Calculated properties

Compound & Symmetry & Method & Remark & Result \\
\hline
C$_{12}$H$_{22}$Si$_2$ & P2$_1$/c, no. 14 & r2SCAN+rVV10 & - & elastic constant (C11) 15.7 GPa; elastic constant (C12) 4.9 GPa; elastic constant (C13) 3.4 GPa; elastic constant (C22) 15.0 GPa; elastic constant (C23) 10.1 GPa; elastic constant (C33) 16.1 GPa \\
Ti$_6$Bi$_2$N & P$\bar{3}$m1, no. 164 & r2SCAN meta-GGA & - & elastic constant (C11) 164 GPa; elastic constant (C12) 84.4 GPa; elastic constant (C13) 80.3 GPa; elastic constant (C33) 211 GPa; elastic constant (C44) 33.6 GPa; elastic constant (C14) -10.5 GPa \\
Ca$_2$(O$_2$)F$_2$ & C2/m, no. 12 & r2SCAN meta-GGA & - & elastic constant (C11) 144 GPa; elastic constant (C12) 68.9 GPa; elastic constant (C13) 69.4 GPa; elastic constant (C22) 152 GPa; elastic constant (C23) 69.4 GPa; elastic constant (C33) 139 GPa \\
WRu$_4$Al$_3$ & I4/mmm, no. 139 & r2SCAN meta-GGA & - & elastic constant (C11) 440 GPa; elastic constant (C12) 160 GPa; elastic constant (C13) 158 GPa; elastic constant (C33) 435 GPa; elastic constant (C44) 130 GPa; elastic constant (C66) 148 GPa \\
Y$_2$Ga$_2$Si & C2/m, no. 12 & r2SCAN meta-GGA & - & elastic constant (C44) 71.5 GPa; elastic constant (C55) 51.8 GPa; elastic constant (C66) 55.7 GPa; elastic constant (C15) -10.5 GPa; elastic constant (C25) 0.8 GPa; elastic constant (C35) -20.1 GPa \\
Cu$_3$SbSe$_4$ & Pmn2$_1$, no. 31 & r2SCAN meta-GGA & - & elastic constant (C11) 98.0 GPa; elastic constant (C12) 51.8 GPa; elastic constant (C13) 40.9 GPa; elastic constant (C22) 98.2 GPa; elastic constant (C23) 39.4 GPa; elastic constant (C33) 121 GPa \\
Rh$_5$GeB$_2$ & Immm, no. 71 & r2SCAN meta-GGA & - & elastic constant (C44) 89.2 GPa; elastic constant (C55) 125 GPa; elastic constant (C66) 60.1 GPa \\
LaPt2CuGa & I-4m2 & r2SCAN meta-GGA & - & elastic constant (C11) 153 GPa; elastic constant (C12) 94.7 GPa; elastic constant (C13) 123 GPa; elastic constant (C33) 162 GPa; elastic constant (C44) 25.8 GPa; elastic constant (C66) 10.2 GPa \\
Ba2In2Sn & C2/m & r2SCAN meta-GGA & - & elastic constant (C46) -1.4 GPa \\
AuAlSe$_2$ & Ibam, no. 72 & r2SCAN+rVV10 & - & elastic constant (C11) 66.7 GPa; elastic constant (C12) 21.9 GPa; elastic constant (C13) 21.9 GPa; elastic constant (C22) 26.8 GPa; elastic constant (C23) 13.7 GPa; elastic constant (C33) 83.5 GPa \\
Ni$_2$PtP & Cmcm, no. 63 & r2SCAN meta-GGA & - & elastic constant (C11) 307 GPa; elastic constant (C12) 198 GPa; elastic constant (C13) 182 GPa; elastic constant (C22) 343 GPa; elastic constant (C23) 183 GPa; elastic constant (C33) 311 GPa \\
Ca8Cu2In & C2/m & r2SCAN meta-GGA & elastically unstable & elastic constant (C44) 10.9 GPa; elastic constant (C55) 18.8 GPa; elastic constant (C66) -3.9 GPa; elastic constant (C15) -3.0 GPa; elastic constant (C25) 3.4 GPa; elastic constant (C35) 2.9 GPa \\
BaGeN$_2$ & Cmce, no. 64 & r2SCAN meta-GGA & - & elastic constant (C44) 27.6 GPa; elastic constant (C55) 37.7 GPa; elastic constant (C66) 5.2 GPa \\
Hf$_2$Ni$_2$Ir$_2$ZnAl & P$\bar{4}$m2, no. 115 & r2SCAN meta-GGA & - & elastic constant (C11) 289 GPa; elastic constant (C12) 114 GPa; elastic constant (C13) 191 GPa; elastic constant (C33) 211 GPa; elastic constant (C44) 87.5 GPa; elastic constant (C66) 12.2 GPa \\
BaSnV$_2$O$_8$ & P$\bar{3}$, no. 147 & r2SCAN meta-GGA & - & elastic constant (C15) -0.9 GPa \\
TiSiSe & P4/nmm, no. 129 & r2SCAN meta-GGA & - & elastic constant (C11) 246 GPa; elastic constant (C12) 63.5 GPa; elastic constant (C13) 29.9 GPa; elastic constant (C33) 21.2 GPa; elastic constant (C44) 37.5 GPa; elastic constant (C66) 107 GPa \\
ScPdPtAu & I$\bar{4}$m2, no. 119 & r2SCAN meta-GGA & - & elastic constant (C11) 224 GPa; elastic constant (C12) 131 GPa; elastic constant (C13) 144 GPa; elastic constant (C33) 234 GPa; elastic constant (C44) 86.8 GPa; elastic constant (C66) 84.9 GPa \\
Ti$_3$CO$_3$ & P2$_1$/m, no. 11 & r2SCAN meta-GGA & - & elastic constant (C44) 114 GPa; elastic constant (C55) 83.7 GPa; elastic constant (C66) 104 GPa; elastic constant (C15) -34.2 GPa; elastic constant (C25) -16.3 GPa; elastic constant (C35) -55.6 GPa \\
MnO(PO4) & C2/c & r2SCAN+U & - & elastic constant (C46) 4.9 GPa \\
ZnV$_2$O$_4$ & P1, no. 1 & r2SCAN+U & - & elastic constant (C45) -1.3 GPa; elastic constant (C46) -2.4 GPa; elastic constant (C56) 13.7 GPa \\
Mn$_2$GeO$_4$ (manganese orthogermanate) & Pnma, no. 62 & r2SCAN+U & - & elastic constant (C11) 156 GPa; elastic constant (C12) 83.6 GPa; elastic constant (C13) 83.0 GPa; elastic constant (C22) 190 GPa; elastic constant (C23) 89.8 GPa; elastic constant (C33) 249 GPa \\
Pd$_{12}$Al$_3$Sb & P4/mmm, no. 123 & r2SCAN meta-GGA & - & elastic constant (C11) 214 GPa; elastic constant (C12) 159 GPa; elastic constant (C13) 158 GPa; elastic constant (C33) 214 GPa; elastic constant (C44) 81.5 GPa; elastic constant (C66) 81.5 GPa \\
KYb(CO$_3$)$_2$ & C2/c, no. 15 & r2SCAN meta-GGA & - & elastic constant (C11) 102 GPa; elastic constant (C12) 93.4 GPa; elastic constant (C13) 33.1 GPa; elastic constant (C22) 139 GPa; elastic constant (C23) 15.8 GPa; elastic constant (C33) 86.4 GPa \\
Ir$_2$O$_5$ & C2/c, no. 15 & r2SCAN meta-GGA & - & elastic constant (C44) 177 GPa; elastic constant (C55) 75.7 GPa; elastic constant (C66) 93.2 GPa; elastic constant (C15) 52.2 GPa; elastic constant (C25) -11.6 GPa; elastic constant (C35) 4.0 GPa \\
LaSnF$_7$ & P2$_1$/c, no. 14 & r2SCAN meta-GGA & - & elastic constant (C44) 50.4 GPa; elastic constant (C55) 36.8 GPa; elastic constant (C66) 29.8 GPa; elastic constant (C15) 19.0 GPa; elastic constant (C25) -12.7 GPa; elastic constant (C35) 3.4 GPa \\
BaYCuS$_3$ & Cmcm, no. 63 & r2SCAN meta-GGA & - & elastic constant (C44) 12.5 GPa; elastic constant (C55) 36.0 GPa; elastic constant (C66) 44.9 GPa \\
Y$_4$IrTe$_2$S & P2/m, no. 10 & r2SCAN+rVV10 & - & elastic constant (C46) 15.8 GPa \\
Hf2ON2 & P1 & r2SCAN meta-GGA & - & elastic constant (C24) 0.0 GPa; elastic constant (C25) -0.4 GPa; elastic constant (C26) -6.9 GPa; elastic constant (C34) -0.7 GPa; elastic constant (C35) -0.5 GPa; elastic constant (C36) 7.8 GPa \\
La$_8$SiBi$_5$ & I$\bar{4}$, no. 82 & r2SCAN+rVV10 & - & elastic constant (C16) 1.2 GPa \\
C4H7AgN2O3 & C2221 & r2SCAN+rVV10 & - & elastic constant (C11) 122 GPa; elastic constant (C12) 21.9 GPa; elastic constant (C13) 16.8 GPa; elastic constant (C22) 32.6 GPa; elastic constant (C23) 19.6 GPa; elastic constant (C33) 51.6 GPa \\
SrTi$_2$O$_5$ & C2, no. 5 & r2SCAN meta-GGA & - & elastic constant (C46) -13.7 GPa \\
SmNi2P2 & I4/mmm, tetragonal & r2SCAN meta-GGA & - & elastic constant (C11) 281 GPa; elastic constant (C12) 74.2 GPa; elastic constant (C13) 102 GPa; elastic constant (C33) 226 GPa; elastic constant (C44) 114 GPa; elastic constant (C66) 70.6 GPa \\